At the r2SCAN level, SnGe2SiO8 (Imm2) (at 4 GPa) shows a theoretical band gap of 2.79 eV.
At the PBE level, Mn3FeSb4 (P2/m) shows a theoretical band gap of 0.00 eV.